Pd at the bcc Mo Σ9 (221)[1-10] symmetric tilt GB, Mo substitutional site, 0.8 Å off the boundary plane, 1 solute/0.89 nm²
functional: r²SCAN
remark: this method missed its lab check
segregation energy from a substitutional site in bulk Mo (negative if bound): -1.49 eV